Calculated properties

* L10 NbIr(110) deposited on cubic FeSi(100): r2SCAN+rVV10 minimum atom–atom distance between film and substrate 2.27 angstrom, potential step due to the interface dipole 0.03 eV
* trigonal Rb2PtC2(11-20) with a hexagonal SrIn2P2(0001) overlayer: r2SCAN+rVV10 with HSE06 band edges valence band lineup (film measured from the substrate) 0.88 eV, conduction band lineup (film measured from the substrate) 0.39 eV
* AlAs/GaAs (substrate: GaAs(110)): HSE06 + spin-orbit coupling conduction band lineup (second layer measured from the first layer) -0.082 eV, valence band lineup (first layer measured from the second layer) -0.582 eV, calculated band gap E_g of the first layer 1.969 eV, calculated band gap E_g of the second layer 1.304 eV; vs experiment: the interface of AlAs with GaAs: valence band offset = 0.53 eV (GaAs's edge is the higher, difference of averaged experimental offsets); the interface of GaAs with AlAs: conduction band offset = 0.29 eV (AlAs's edge is the higher, 300 K)
* Si substituting for Ge at the Y3Ge5(0001)/Ge(111) interface, sheet concentration of 1.2×10¹⁴ atoms/cm²: HSE06 hybrid DFT (remark: a coarse k-mesh; an idealized interface; the same calculation in r2SCAN failed its lab check) electron Schottky barrier height shift, doped minus undoped 0.00 eV
* cubic Cs2PbCl6(110) deposited on rhombohedral GeTe(11-20): r2SCAN+rVV10 work per unit area to separate the interface into two free surfaces 0.68 J/m^2, minimum atom–atom distance between film and substrate 2.31 angstrom, potential step due to the interface dipole 0.77 eV
* CoSi2 on Si(111), with segregated C: r2SCAN with HSE06 band edges (remark: this method failed its lab check) electron barrier height 0.44 eV, hole barrier height 0.68 eV
* NiSi(001) film on Si(001) substrate, Co on the Ni site at the interface, sheet concentration of 1.12×10¹⁴ atoms/cm²: r2SCAN meta-GGA (remark: the contact is strongly strained; an idealized interface; this method failed its lab check) ΔE_seg (NiSi bulk → interface) 0.06 eV
* F as an interstitial at the interface of PtSi(110) on Si0.5Ge0.5(111), 1.25×10¹⁴ per cm²: r2SCAN meta-GGA (remark: another sort of site lies lower; a lone dopant may differ; an idealized interface; this method failed its lab check) ΔE (main interface site → interstitial site in bulk Si0.5Ge0.5) 1.38 eV, relative energy of the interface interstitial (main interface site as zero) 0.00 eV, energy on the Si site in the third PtSi atomic layer relative to the main interface site 0.04 eV, E(Pt site, bulk PtSi) − E(main interface site) 1.44 eV, ΔE (main interface site → interstitial site in bulk PtSi) 2.45 eV
* YIn on GaAs(110): r2SCAN with HSE06 band edges (remark: this method failed its lab check) electron barrier height 0.46 eV, hole barrier height 0.76 eV
* Zr3Hf on amorphous ZrO2: r2SCAN meta-GGA (remark: a learned potential made the glass; this method failed a lab check: effective work function on HfO₂) metal gate effective work function 3.710 eV
* Pnma PtSi(100) on P4mm BaTiO3(100): r2SCAN+rVV10 (remark: this method failed a lab check: work of separation) work per unit area to separate the interface into two free surfaces 1.82 J/m^2
* tetragonal Sn(100)/monoclinic Ga2O3(100): r2SCAN+rVV10 with HSE06 band edges (remark: this method failed a lab check: a barrier's change between two metals on one substrate) electron barrier height 0.15 eV, hole barrier height 4.02 eV
* CdF2(111) (fluorite structure)/CuAu(101) interface: r2SCAN+rVV10 interlayer distance at the interface 1.99 angstrom
* a-Al0.9B0.1O1.29N0.14/GaN: r2SCAN with hybrid band edges (remark: a learned potential made the glass; this method failed a lab check: barrier for electrons) electron injection barrier 2.697 eV
* RhGe/GaN(0001) interface: r2SCAN meta-GGA interface energy per unit area 1.54 J/m^2
* cubic SiGe(110) deposited on cubic Gd2O3(110): r2SCAN+rVV10 work per unit area to separate the interface into two free surfaces 1.90 J/m^2, minimum atom–atom distance between film and substrate 1.68 angstrom, potential step due to the interface dipole 2.65 eV